DFT (PBEsol) predicts that LiNbO3-type LiTaO₃ (remark: without LO-TO splitting) has a maximum zone-center phonon frequency (no LO-TO splitting) of 906 cm⁻¹. DFT (PBE) predicts that GdN (space group Fm-3m) (+0.5% biaxial strain in the (110) plane) (remark: without LO-TO splitting) has a maximum zone-center phonon frequency (no LO-TO splitting) of 129 cm⁻¹. PET-OMat-S (machine-learned potential) gives rhombohedral MoNb₆N₇ (space group No. 166) (remark: without LO-TO splitting) a maximum zone-center phonon frequency (no LO-TO splitting) of 524 cm⁻¹. EAM (force field) gives orthorhombic Fe₂PtCo (space group No. 25) (remark: without LO-TO splitting) a maximum zone-center phonon frequency (no LO-TO splitting) of 270 cm⁻¹.